* rhombohedral Zr-Ti-Ir compound Zr2Ti3Ir (R-3m, No. 166), vanadium-for-titanium substitution, sublattice concentration 1/12: DFT (r2SCAN) ΔE_sub 0.18 eV
* rhombohedral indium gallium zinc oxide (InGaZnO4) (R3m, No. 160), niobium-for-zinc substitution, sublattice concentration 1/4: DFT (r2SCAN) (remark: doubtful: the moment doesn't fit the electron count, so bands are partly filled on this k-mesh) calculated largest Eg near the Fermi energy 1.955 eV, calculated HOMO-LUMO energy gap ΔEHL 0.000 eV; vs measured: undoped InGaZnO4 (R-3m): band gap 3.5 eV (single crystal)
* triclinic Ba-Ag-Zn compound BaAg10Zn2 (P-1, No. 2): DFT (r2SCAN) cell length a 5.401 Å, b 7.061 Å, unit-cell edge length c 7.532 Å
* triclinic CdHgC4N4S4 (P1, No. 1), neutral nitrogen vacancy, 28-atom simulation cell: Hartree-Fock net magnetic moment of the simulation cell (spin only) 1 μB, maximum site-projected spin moment 0.537 μB
* orthorhombic WMoS3Se (Imm2, No. 44), iron-for-molybdenum substitution (site 1 of 2), sublattice concentration 1/4: PBE0 (remark: doubtful: the moment doesn't fit the electron count, so bands are partly filled on this k-mesh) calculated largest Eg near the Fermi energy 0.463 eV, calculated HOMO-LUMO energy gap ΔEHL 0.000 eV, net magnetic moment of the simulation cell (spin only) 2.5 μB, maximum site-projected spin moment 3.197 μB
* orthorhombic Ni-In-Sn compound Ni8InSn2 (Immm, No. 71), neutral indium antisite on the tin site, 33-atom supercell, elemental reference states: SevenNet-0 (machine-learned potential) formation energy E_f 0.52 eV
* cubic calcium technetium fluoride (CaTcF6) (Fm-3m, No. 225), (001) surface plane, film thickness 8.3 Å: DFT-PBEsol D(E) averaged from about 0.2 eV below to about 0.2 eV above EF 1.952 states/eV per atom
* monoclinic hafnium zirconium sulfide (HfZr3S6) (C2/m, No. 12), (010) surface plane, film thickness 5.3 Å: hybrid DFT (HSE06) (remark: doubtful) E_vac − EF 4.34 eV